monoclinic HfO$_2$ (P2$_1$/c, monoclinic), O-site P, substitutional on Wyckoff letter e (multiplicity 4), CN(Hf) = 3, CN(O) = 1, overall mean neighbour distance 2.19 Å by r2SCAN with HSE06 band edges (remark: this method missed its lab check on levels) => zero phonon line (hole capture at charge -1) 3.24 eV, relaxation energy (hole capture at charge -1) 0.98 eV, mean phonon energy (hole capture at charge -1) 55 meV, lower bound on the Huang Rhys factor (hole capture at charge -1) 17.8, classical barrier to nonradiative capture (hole capture at charge -1) 1.30 eV, emission width at 300 K (hole capture at charge -1) 0.62 eV
cubic BAs (F-43m), C on B's site by HSE06 (remark: this method missed its lab check on levels) => zero phonon line (hole capture at charge 0) 1.55 eV, relaxation energy (hole capture at charge 0) 0.11 eV, mean phonon energy (hole capture at charge 0) 58 meV, lower bound on the Huang Rhys factor (hole capture at charge 0) 1.9, classical barrier to nonradiative capture (hole capture at charge 0) 4.87 eV, emission peak if radiative (hole capture at charge 0) 1.45 eV
zinc-blende InP (F$\bar{4}$3m, cubic), Cr interstitial by DD-RSH-CAM (remark: a lower state may be missing; a charge may not be stable; this method missed its lab check on levels) => zero phonon line (electron capture at charge +2) 1.21 eV, relaxation energy (electron capture at charge +2) 0.22 eV, mean phonon energy (electron capture at charge +2) 32 meV, lower bound on the Huang Rhys factor (electron capture at charge +2) 6.9, classical barrier to nonradiative capture (electron capture at charge +2) 1.15 eV, emission peak if radiative (electron capture at charge +2) 1.00 eV
BN (F-43m), interstitial Ru by DD-RSH-CAM (remark: a lower state may be missing; a charge may not be stable; this method missed its lab check on levels) => zero phonon line (hole capture at charge +1) 4.15 eV, relaxation energy (hole capture at charge +1) 0.85 eV, mean phonon energy (hole capture at charge +1) 111 meV, lower bound on the Huang Rhys factor (hole capture at charge +1) 7.7, classical barrier to nonradiative capture (hole capture at charge +1) 3.18 eV, emission peak if radiative (hole capture at charge +1) 3.29 eV